Simulation summary

Calculations on PbZn$_{4}$S$_{3}$Se$_{2}$ (I4mm) with WC (remark: doubtful: it includes the strain energy of another functional's geometry) yield a formation energy from the elements of -0.5 eV atom⁻¹. With LDA, we obtain for Re3Se2Te4 (P-6m2) (remark: doubtful: it includes the strain energy of another functional's geometry) a formation energy from the elements of 0.3 eV atom⁻¹. Calculations on Mg2CdZnTe4 (Cm) (-0.5% uniaxial strain along [001]) with PBEsol yield a volume per atom of 32 Å3/atom. Calculations on Lu8AsPS4 (Amm2) with r2SCAN yield a volume per atom of 21 Å3/atom. Calculations on SrCo$_{2}$O$_{3}$ (Cmmm) with HSE06 (remark: doubtful) yield a maximum site-projected spin moment of 0.936 μ_B. Calculations on ordered NaTaSe$_{1.5}$S$_{0.5}$ (P3m1) (-1% biaxial strain in the (0001) plane) with PBEsol (remark: doubtful) yield a m$_{h}$* (harmonic average over directions) of 0.481 m_0. Calculations on Fe$_{3}$Co (Immm) with MEAM (force field) yield a Hill-averaged shear modulus G$_{H}$ of 79.21 GPa, a Young's modulus (Voigt–Reuss–Hill average) of 209.5 GPa, a Hill-averaged Poisson ratio of 0.322, a polycrystalline longitudinal elastic wave velocity v$_{l}$ of 6.116 km s⁻¹, a transverse wave speed c$_{T}$ in a polycrystalline solid of 3.132 km s⁻¹ and a θ$_{D}$^el of 460.9 K. Calculations on NiPbH$_{6}$ (R$\bar{3}$m) (-1.2% biaxial strain in the (10-10) plane) with r2SCAN yield a volume per atom of 9 Å3/atom. Calculations on V$_{2}$GaC (P6$_{3}$/mmc) (+1% biaxial strain in the (0001) plane) with CHGNet 0.3.0 (machine-learned potential) yield a volume per atom of 12 Å3/atom. Calculations on Fe6InSi (P-6m2) with PET-OMat-S (machine-learned potential) yield a Hill-averaged shear modulus G$_{H}$ of 50.91 GPa, a Young's modulus (Voigt–Reuss–Hill average) of 135.2 GPa, a stiffness matrix element C11 of 202.2 GPa, a stiffness matrix element C12 of 105.0 GPa, a stiffness matrix element C13 of 78.97 GPa and a stiffness matrix element C33 of 252.9 GPa. With HSE06, we obtain for SrCo$_{2}$SiGe (I4mm) (remark: doubtful: a missing or small moment may come from starting with too little spin, or none) a B$_{0}$ of 83 GPa. Calculations on HfC12 (Fm-3m) with RPA@r2SCAN yield a formation energy from the elements of 2.4 eV atom⁻¹.